Calculated properties

reaction WOCl4(g) + 1/2 (CH3)2NNH2(g) → W(s) + CO(g) + 1/2 N2(g) + 4 HCl(g) | ωB97M-V with measured sublimation enthalpies (remark: this method missed its lab check) | ΔH_298K for the reaction: 1.21 eV